compound; case; functional; remark; pKa (25 °C)
the aqueous equilibrium [Au(NO3)(H2O)3]²⁺ ⇌ [Au(NO3)(OH)(H2O)2]⁺ + H⁺; ligand, in any protonation state: nitrate; r2SCAN-D4/SMD//B3LYP-D4 with no outer waters and a literature proton hydration energy; "the same calculation in ωB97M-V/SMD missed its lab check; the method's mean absolute error on like measurements is 4.0 log units"; -14.7